DFT results

Within HSE12s, Bi1 Ga1 Nb2 Rh2 (I4̄2d) (remark: without LO-TO splitting) is found to have an ω_max(Γ) of 246 1/cm.
Li1 Na1 Ra1 Se4 Sn1 (I4̄) (-2.4% biaxial strain in the (001) plane) was studied in DFT-HSE06, where its strong-absorption onset (α = 10 μm⁻¹) equals 3.613 eV, its reflectance at 589 nm equals 16.36 %, its RI at 589 nm equals 2.358, its k at 589 nm equals 0.000, its RI at 193 nm equals 2.383 and its k at 193 nm equals 1.610.
Within DFT-PBEsol, Ta6NbMo5 (Immm) is found to have a DOS near EF (about ±0.4 eV) of 0.852 states/eV per atom, a shear modulus (VRH average) of 68.17 GPa, a VRH-averaged elastic modulus E of 186.6 GPa, a VRH Poisson's ratio of 0.368, an isotropic aggregate VP of 4.851 km s⁻¹ and a transverse sound velocity vt of the polycrystalline aggregate of 2.214 km s⁻¹.
Within DFT-r2SCAN, BaLaNO (R3m) (-1.6% biaxial strain in the (0001) plane) is found to have a harmonic average of the effective mass of holes over crystal directions of 1.076 m₀, an energy difference ΔE with respect to the unstrained lattice of 6.408 meV atom⁻¹ and a mean biaxial stress (tension positive) of -3.110 GPa.
Within HISS, Au3 Nb4 (P6/mmm) is found to have a K0 of 196 GPa.
Within DFT-r2SCAN, Ba2Sc2O5 (Pbam) (at 2 GPa) is found to have a median ħω of optical transitions of 8.664 eV.
Eu1 I2 (Pnma) was studied in DFT-PBEsol (remark: doubtful), where its harmonic average of the effective mass of holes over crystal directions equals 5.601 m₀.
Within SevenNet-0 (machine-learned potential), Ag1 Co2 Mo4 Ni1 (Pmm2) is found to have an enthalpy of formation of 0.16 eV per atom.